Simulation summary

Crystal  Symmetry  Case  Functional  Remark  Result
Ta2Be  I4/mcm  -  r²SCAN+rVV10  -  volume per atom 14.6 Å³/atom
CsCl-type RuSi  -  -  r²SCAN+rVV10  -  magnetic moment per atom 0.00 μB/atom
Tb2Pt9Ge3(010)  C2/c  -  DFT-r2SCAN  -  E_vac − EF 4.35 eV
Zr4Cu3  I4/mmm  -  DFT-r2SCAN  -  compression modulus 119 GPa
Mn3TeO6  R-3  -  DFT-r2SCAN  -  magnetic moment per atom 0.00 μB/atom
MgCd2ZnSe4  I-4  -  r²SCAN+rVV10  -  E_f -0.93 eV/atom
Zr3SiC(001)  Cmcm  sites: 1  RPA, on RPBE's structures  -  hydrogen adsorption energy in the random phase approximation -1.32 eV
Hf7N8  P-1  (212) surface  DFT-r2SCAN  on (212), with the saddle 0.85 eV below the gas  r2SCAN H2O(g) dissociative chemisorption barrier 0.00 eV
La5RhBi2(011)  Pnma  -  r²SCAN+rVV10  -  surface energy σ 0.85 J m-2
Ca12Fe8Zr8GeSi3O48  I-4  -  r²SCAN+U  -  magnetic moment per atom 0.00 μB/atom
Zr2TcRh  Fm-3m  -  DFT-r2SCAN  -  shear elastic modulus 78 GPa; modulus of elasticity in tension 205 GPa
BiAs(11-20)  R3m  -  DFT-r2SCAN  -  surface energy σ 0.58 J m-2